| compound | space group | system | method | remark | result |
|---|---|---|---|---|---|
| trigonal Ni3 Ti1 Zn2 | P-3m1 | (10-10) facet, 7.1 Å thick film | LDA | doubtful: it includes the strain energy of another functional's geometry | γ_surf 2.3 J m-2 |
| orthorhombic Cr1 Ru3 | Pmmn | (001) facet, 9.2 Å thick film | r2SCAN | - | vacuum work function 4.6 eV |
| Ta5Nb3C4 | Cm | neutral Ta vacancy (site 2 of 5), 36-atom cell | AM05 | - | density of states within about 0.4 eV of the Fermi energy 0.469 states/eV per atom |
| Ir2 Mo1 | - | slab model of the (001) surface, thickness ≈ 11 Å, indexed as {0001} in the underlying hexagonal cell | PBEsol | - | vacuum work function 5.1 eV |
| trigonal Co1 Ni2 Si3 V3 | P3m1 | neutral vacant Si site (Va_Si) (site 2 of 3), 36 atoms/cell | r2SCAN | doubtful | density of states within about 0.4 eV of the Fermi energy 0.595 states/eV per atom; spin polarization around the Fermi energy 2.82 %; net spin magnetization integrated over the cell 9.043 μB; largest local magnetic moment (spin contribution) 1.438 μB |
| monoclinic Cr1 I1 Te2 | C2/m | - | PBEsol+DMFT | - | largest paramagnetic-state d-shell local moment at long times 3.479 μB; maximum equal-time d-shell moment 3.677 μB |
| tetragonal Au1 C2 Rb1 | P4/mmm | (110) facet, 9.5 Å thick film | SCAN | - | EA 2.7 eV |
| MgCd2Sn2Se5 | Cm | - | r²SCAN+SOC | - | density of states within about 0.4 eV of the Fermi energy 0.047 states/eV per atom |
| ZnBi2F8 | C2/m | S substituting for F (next to 1 Bi and 1 Zn), 1 in 32 | r²SCAN+D4 | - | net spin magnetization integrated over the cell 1 μB; largest local magnetic moment (spin contribution) 0.663 μB |
| Se1 Zr3 | - | slab model of the (110) surface, slab thickness of about 8 Å | HSE06 | - | vacuum work function 3.2 eV |
| trigonal Al2 Fe1 La3 O9 | P-3m1 | neutral vacant La site (Va_La) (site 1 of 2), 45 atoms/cell | WC | - | net spin magnetization integrated over the cell 6 μB; largest local magnetic moment (spin contribution) 1.639 μB |
| tetragonal Co4 Cu1 Ni6 Ru1 | I4/mmm | - | SevenNet-0 (machine-learned potential) | - | Voigt–Reuss–Hill shear modulus 62.49 GPa; VRH Young's modulus 171.6 GPa; max. Γ phonon freq. (computed cell) 275.3 1/cm; enthalpy of mixing ΔH_mix from the P4/mmm end members Co2Ni3Cu and Co2Ni3Ru 15.40 meV per atom; Poisson's ratio (Hill) 0.373; speed of sound (longitudinal, polycrystalline) 5.796 km/s |